Computed values

When MoO(NH2)Cl2(ad) → MoO(NH2)Cl(ad) + Cl(ad) on β-Mo2N(001) (Mo/N-terminated) is calculated with rev-vdW-DF2 (remark: the program warned about an electronic state), the Mo–Cl distance in the transition state, breaking bond is 3.41 angstrom, the modulus of the imaginary harmonic frequency of the transition structure on a rigid slab is 74 cm-1, the total net Bader charge of the adsorbed species in the TS geometry is -1.35 e and the ΔZPE‡ (forward) is -0.03 eV. We ran rev-vdW-DF2 on the reaction MoOCl4* → MoOCl3* + Cl* on Mo(110) (remark: the saddle has no imaginary mode on a rigid slab; it probably has a faster way to split; the saddle is mainly another motion than the bond's breaking) and found that its Mo–Cl distance in the transition state, breaking bond is 2.58 angstrom, its total net Bader charge of the adsorbed species in the TS geometry is -2.28 e and its ΔZPE‡ (forward) is 0.00 eV. We ran rev-vdW-DF2 on the reaction MoCl5* + Si* → MoCl4* + SiCl* on Si-terminated Mo5Si3(110) (remark: further bonds break past the saddle) and found that its Mo–Cl distance in the transition state, breaking bond is 4.17 angstrom, its Cl-Si bond length in the transition state (forming bond) is 2.17 angstrom, its modulus of the imaginary harmonic frequency of the transition structure on a rigid slab is 55 cm-1, its total net Bader charge of the adsorbed species in the TS geometry is -1.22 e and its ΔZPE‡ (forward) is -0.01 eV. When adsorbed MoOCl4 + adsorbed Si → adsorbed MoOCl3 + adsorbed SiCl on Si-terminated tetragonal MoSi2(112) is calculated with rev-vdW-DF2, the Mo–Cl distance in the transition state, breaking bond is 2.94 angstrom, the Cl-Si bond length in the transition state (forming bond) is 2.42 angstrom, the modulus of the imaginary harmonic frequency of the transition structure on a rigid slab is 104 cm-1, the total net Bader charge of the adsorbed species in the TS geometry is -1.54 e and the ΔZPE‡ (forward) is -0.01 eV.